Computed values

InGaZnO$_{4}$ quenched into the amorphous state at 3 K ps⁻¹, O atom (bonded to 1 In, 1 Ga and 1 Zn; 3.83 Å from the defect) at interstitial H (charge -1; as a hydroxyl; nearest metals Ga at 2.3 Å, Zn at 2.5 Å, Zn at 2.6 Å, In at 3.0 Å and Zn at 3.1 Å) by r²SCAN (remark: such values missed their lab check; a learned potential made the glass; it may ionize in a larger cell; metals trap two of the electrons, and in HSE06 such forms are almost never as stable as charge +1) -> ¹⁷O quadrupole coupling C_Q (eQV_zz/h) 5.83 MHz, η$_{Q}$ 0.36